{"compound": "MnAs2", "space_group": "Pnnm, no. 58", "method": "r²SCAN", "largest atomic moment [μB]": 3.26, "magnetisation [T]": 0.00, "size of the spin polarisation at Fermi level [%]": 0.0, "lead of parallel spins over the best other order [meV per magnetic atom]": -34}